Calculated properties

Crystal & Functional & Remark & W$_{sep}$ [J m-2] \\
\hline
orthorhombic Y$_3$Ge$_4$(001)/orthorhombic MgSiN$_2$(010) stack & r2SCAN+rVV10 & this method failed a lab check: work of separation & 1.59 \\